Computed values

Ba-Ga compound BaGa (I4/mmm) by r²SCAN → near-Fermi-level density of states (DOS, window half-width ≈ 0.2 eV) 0.814 states/eV per atom
Ta-Nb compound Ta5Nb2, (101)-oriented slab, about 10 Å thick ({710} on the underlying cubic axes), with Ti for the outermost Ta by r²SCAN → near-Fermi-level density of states (DOS, window half-width ≈ 0.2 eV) 1.087 states/eV per atom